Computed values

## TiFe3Al2 [P4/mmm, No. 123]
PBEsol+SOC results
mean density of states in a window of roughly ±0.2 eV centred on EF: 0.987 states/eV per atom
maximum local spin moment: 0.958 Bohr magnetons
magnitude of the largest atomic orbital magnetic moment: 0.054 Bohr magnetons

## SnZrO3 [Amm2, No. 38]
AM05 results
mh* (harmonic average over directions): 0.557 mₑ

## Y6ScGaN8 [P2/m]
HSE results
computed band gap Eg: 1.32 eV

## SrCd2YTe4 [Imma, No. 74], Imma chemical order, 62% hetero-pairs
r²SCAN results
mean density of states in a window of roughly ±0.4 eV centred on EF: 0.417 states/eV per atom
ΔE vs. P2/m order: -4.154 meV atom⁻¹

## Nb4Ag [I4/m, No. 87]
BEEF-vdW results
mean density of states in a window of roughly ±0.2 eV centred on EF: 0.938 states/eV per atom

## Hf2FePdP2 [P-4m2, No. 115]
GGA-PBEsol results
single-crystal elastic constant C13: 138.0 GPa
single-crystal elastic constant C33: 217.9 GPa
single-crystal elastic constant C44: 73.41 GPa
isotropic Poisson ratio (VRH): 0.332
longitudinal wave velocity of the polycrystalline aggregate: 5.106 km s⁻¹
S-wave velocity of the polycrystalline material: 2.562 km s⁻¹

## BaCdPt [P4/nmm, No. 129], -1.2% isotropic strain within the (001) plane
r²SCAN results
relative change in the (001) interplanar spacing: 1.600 %

## ScIrCo2 [P4/mmm], on the lattice of ScIrRh2
r²SCAN results
computed band gap Eg: 0.00 eV

## YHf2Al4 [I4/mmm], -0.8% biaxial strain in the (001) plane
r²SCAN results
volume per atom: 19.9 A^3/atom

## Nb2CN [P-3m1], +1.5% biaxial strain in the (10-10) plane, other dimensions held
rev-vdW-DF2 results
mean density of states in a window of roughly ±0.4 eV centred on EF: 0.413 states/eV per atom

## KInF3 [R3, No. 146]
r2SCAN+D3(BJ) results
computed lowest direct band-gap energy E_dir: 3.938 eV

## CuPdNi2Al2 [Amm2, No. 38]
r²SCAN results
volume per atom: 12.4 A^3/atom

## KSeO2F [P21/m, No. 11]
HSE results
computed lowest direct band-gap energy E_dir: 4.807 eV

## HfCoSi [R-3m, No. 166]
r²SCAN results
crystallographic density Dx: 9.164 g/cc
average nearest-neighbor distance: 2.430 Å
lattice constant a: 3.845 Å
unit cell dimension c: 22.54 Å
Hf-site bond length averaged over the 10 nearest neighbours: 2.850 Å

## Sr2HfMoO6 [Fm-3m]
r2SCAN+rVV10 results
remark: doubtful: a missing or small moment may come from starting with too little spin, or none
mean density of states in a window of roughly ±0.2 eV centred on EF: 0.447 states/eV per atom

## Mg2HfZrN4 [P2/m, No. 10]
HSE results
computed band gap Eg: 2.12 eV

## Si6CSn4Ge [P1, No. 1], -0.5% isotropic strain within the (010) plane
GGA-PBEsol results
volume per atom: 22.1 A^3/atom

## Nb6MnAl [Pm-3, No. 200]
GGA-PBEsol results
volume per atom: 16.4 A^3/atom

## CSe2 [P42/mnm, No. 136], at p = 2 GPa
rVV10 results
volume per atom: 25.2 A^3/atom

## TiMo3Se2Te6 [P3m1, No. 156], at the lattice parameters of ZrMo3Se2Te6
r2SCAN+rVV10 results
mean density of states in a window of roughly ±0.4 eV centred on EF: 0.231 states/eV per atom

## Fe4MnRuPt4Ni2 [P4mm]
GGA-PBEsol results
volume per atom: 12.9 A^3/atom

## Na2FeRuO6 [R-3]
GGA-PBEsol results
volume per atom: 10.1 A^3/atom

## NaFe2Sb2 [I4/mmm, No. 139], uniaxial ε_[100] = +1.6%, ε⊥ = 0
GGA-PBEsol results
magnetization M: 0.81 Bohr magnetons per atom

## Cs2TlCl5 [I4mm]
WC results
computed band gap Eg: 2.45 eV

## Ti3Ag2Al [P4/mmm, No. 123]
r²SCAN results
mean density of states in a window of roughly ±0.2 eV centred on EF: 1.088 states/eV per atom
VRH shear modulus G: 45.71 GPa
Young's modulus E in the Hill approximation: 121.8 GPa
single-crystal elastic constant C11: 152.6 GPa
single-crystal elastic constant C12: 111.0 GPa
single-crystal elastic constant C13: 98.03 GPa

## Ni2AgCu2 [I4mm, No. 107]
r²SCAN results
heat of formation: 0.12 eV/atom

## MnRe7B8 [Cm, No. 8], at the lattice parameters of MnFe7B8
SCAN+rVV10 results
computed band gap Eg: 0.00 eV

## Zr6RuRh [I4/mmm, No. 139], -2.4% isotropic strain within the (001) plane
GGA-PBEsol results
mean density of states in a window of roughly ±0.2 eV centred on EF: 0.927 states/eV per atom
E(ε) − E(0): 13.48 meV atom⁻¹
average in-plane stress (tensile positive): -4.460 GPa

## Ga4TeS3 [Pm, No. 6], [100], [010] shear strain component = +2.25%
HSE06+D3 results
effective mass of electrons: 0.24 mₑ

## VCu3 [Pmmn, No. 59]
r²SCAN results
heat of formation: 0.15 eV/atom

## C6H8Cl2N2Pt [P2/c, No. 13]
rMS-RPBEl results
effective mass of electrons: 1.68 mₑ

## TaNb2ReS8 [P-6m2]
r2SCAN+D3(BJ) results
mean density of states in a window of roughly ±0.4 eV centred on EF: 0.610 states/eV per atom